Calculated properties

According to PBE, BaSrTi2O6 (space group Amm2) has a lattice constant a of 3.960 Å, a b of 7.925 Å and a c of 8.226 Å.
At the LDA level, an atomically thin sheet of VS2 (space group R-3m) (3 layers) shows a cleaving energy of 0.38 J m⁻².